Simulation summary

Task: estimate the LAK result for TiTa$_2$SiC$_4$ [P3m1, No. 156].
Answer: electronic DOS in a window of about ±0.2 eV centered on the Fermi energy 0.393 states/eV per atom

Q: What does LAK give for AuLa$_2$CaBa [P4/mmm, No. 123]?
A: The electronic DOS in a window of about ±0.2 eV centered on the Fermi energy is 1.215 states/eV per atom.

Task: estimate the MS-PBEl result for Ti$_2$LaCaO$_6$ [R32, No. 155].
Answer: electronic DOS in a window of about ±0.2 eV centered on the Fermi energy 0.311 states/eV per atom

Task: estimate the hybrid DFT (HSE06) result for CuAl3 [C2/m].
Answer: electronic DOS in a window of about ±0.2 eV centered on the Fermi energy 0.294 states/eV per atom and average Fermi velocity 12.65 10⁵ m/s

Task: estimate the DFT (PBEsol) result for Zr$_2$MgSi [P4/mmm, No. 123].
Answer: electronic DOS in a window of about ±0.2 eV centered on the Fermi energy 0.852 states/eV per atom, average Fermi velocity 3.706 10⁵ m/s, Hill shear modulus 48.43 GPa, Hill-averaged Young's modulus 125.6 GPa, second-order elastic constant C$_{11}$ 144.2 GPa and second-order elastic constant C$_{12}$ 85.02 GPa

Q: What does SCAN give for InCuAgSc [F$\bar{4}$3m, No. 216]?
A: The electronic DOS in a window of about ±0.2 eV centered on the Fermi energy is 0.351 states/eV per atom and the average Fermi velocity is 6.600 10⁵ m/s.

Q: What does DFT-LDA give for PbPdBaSi$_2$ [I4mm, No. 107]?
A: The electronic DOS in a window of about ±0.2 eV centered on the Fermi energy is 0.360 states/eV per atom.

Q: What does DFT (r2SCAN) give for Au$_2$TiSc [P4/mmm, No. 123]?
A: The electronic DOS in a window of about ±0.2 eV centered on the Fermi energy is 0.678 states/eV per atom, the average Fermi velocity is 4.620 10⁵ m/s, the spin polarization near E$_F$ is 14.53 %, the maximum site-projected spin moment is 1.100 μB, the intraband plasma frequency ω$_p$ (isotropic average) is 5.194 eV and the Drude plasma frequency for light polarized in the basal plane is 4.971 eV.

Q: What does DFT (PBEsol) give for GaTaTiC [P$\bar{3}$m1, No. 164] (-1.5% biaxial strain in the (0001) plane)?
A: The electronic DOS in a window of about ±0.2 eV centered on the Fermi energy is 0.267 states/eV per atom, the E$_{strain}$ is 7.384 meV atom⁻¹ and the ⟨σ$_∥$⟩ (tension positive) is -5.871 GPa.

Task: estimate the mBEEF result for MoV [Pm$\bar{3}$m, No. 221].
Answer: electronic DOS in a window of about ±0.2 eV centered on the Fermi energy 0.644 states/eV per atom and average Fermi velocity 7.057 10⁵ m/s

Task: estimate the r2SCAN+SOC result for ScZn2 [P-62m].
Answer: electronic DOS in a window of about ±0.2 eV centered on the Fermi energy 0.428 states/eV per atom

Q: What does hybrid DFT (HSE06) give for NiCo$_2$FeN [P4/mmm, No. 123] (on the lattice of FeCo2PdN)?
A: The electronic DOS in a window of about ±0.2 eV centered on the Fermi energy is 0.148 states/eV per atom, the spin polarization near E$_F$ is -47.02 % and the maximum site-projected spin moment is 3.281 μB.

Task: estimate the DFT (PBEsol) result for GaAgV [P4/nmm, No. 129].
Answer: electronic DOS in a window of about ±0.2 eV centered on the Fermi energy 0.466 states/eV per atom, Hill shear modulus 57.39 GPa, Hill-averaged Young's modulus 151.1 GPa, second-order elastic constant C$_{11}$ 191.0 GPa, second-order elastic constant C$_{12}$ 132.1 GPa and second-order elastic constant C$_{13}$ 103.8 GPa

Q: What does DFT (PBEsol) give for GaAl$_2$MoSc$_2$ [C2/m, No. 12] (+1.8% shear strain between [010] and [100])?
A: The electronic DOS in a window of about ±0.2 eV centered on the Fermi energy is 0.772 states/eV per atom, the E$_{strain}$ is 1.482 meV atom⁻¹ and the shear stress is 1.512 GPa.

Q: What does optB88-vdW give for Hf$_3$Se$_2$ [I4/mmm, No. 139] (+1.5% uniaxial strain along [110], other dimensions held)?
A: The electronic DOS in a window of about ±0.2 eV centered on the Fermi energy is 0.328 states/eV per atom.

Q: What does DFT (r2SCAN) give for LaPtGe$_2$Al [I4mm, No. 107]?
A: The electronic DOS in a window of about ±0.2 eV centered on the Fermi energy is 0.358 states/eV per atom.

Task: estimate the DFT (r2SCAN) result for VCu5 [Cmmm] (remark: not the ground state).
Answer: electronic DOS in a window of about ±0.2 eV centered on the Fermi energy 0.510 states/eV per atom, spin polarization near E$_F$ 18.80 % and maximum site-projected spin moment 2.073 μB

Q: What does DFT (PBEsol) give for Ta3Cu2 [I4/mmm] (on the lattice of V3Cu2)?
A: The electronic DOS in a window of about ±0.2 eV centered on the Fermi energy is 0.511 states/eV per atom.

Q: What does r2SCAN+rVV10 give for GaZn$_2$Ag [R3m, No. 160] (+2.25% shear strain between [1-100] and [11-20])?
A: The electronic DOS in a window of about ±0.2 eV centered on the Fermi energy is 0.263 states/eV per atom and the average Fermi velocity is 10.35 10⁵ m/s.

Task: estimate the hybrid DFT (HSE06) result for GaYLaGe [Amm2, No. 38].
Answer: electronic DOS in a window of about ±0.2 eV centered on the Fermi energy 0.633 states/eV per atom, average Fermi velocity 3.429 10⁵ m/s, Hill shear modulus 46.87 GPa, Hill-averaged Young's modulus 114.4 GPa, Poisson's ratio from the Hill-averaged bulk and shear moduli 0.220 and longitudinal wave velocity of the polycrystalline aggregate 4.654 km/s

Q: What does r2SCAN+rVV10 give for SnFeMn$_2$ [F$\bar{4}$3m, No. 216]?
A: The electronic DOS in a window of about ±0.2 eV centered on the Fermi energy is 1.045 states/eV per atom, the average Fermi velocity is 2.676 10⁵ m/s, the spin polarization near E$_F$ is -60.12 % and the maximum site-projected spin moment is 3.624 μB.

Task: estimate the DFT (r2SCAN) result for Sn4SiGe5 [Imm2] (-2% biaxial strain in the (010) plane).
Answer: electronic DOS in a window of about ±0.2 eV centered on the Fermi energy 0.060 states/eV per atom, E$_{strain}$ 8.297 meV atom⁻¹ and ⟨σ$_∥$⟩ (tension positive) -2.442 GPa

Q: What does rev-vdW-DF2 give for In$_5$N$_3$As$_2$ [R3m, No. 160]?
A: The electronic DOS in a window of about ±0.2 eV centered on the Fermi energy is 0.162 states/eV per atom.

Q: What does DFT (PBEsol) give for Hf2O [P-3m1]?
A: The electronic DOS in a window of about ±0.2 eV centered on the Fermi energy is 0.253 states/eV per atom, the average Fermi velocity is 6.243 10⁵ m/s, the Hill shear modulus is 110.5 GPa, the Hill-averaged Young's modulus is 278.4 GPa, the second-order elastic constant C$_{11}$ is 343.5 GPa and the second-order elastic constant C$_{12}$ is 108.7 GPa.